First-principles data

Pt atom adsorbed on Si-terminated Pt₂Si(001) (I4/mmm phase), ideal cut, lowest-energy termination
functional: DFT (r2SCAN)
remark: not checked against measurements; this ideal face wouldn't be stable in equilibrium
effective formation energy E_f,eff at T = 300 °C, referenced to the stoichiometric bulk: 0.76 eV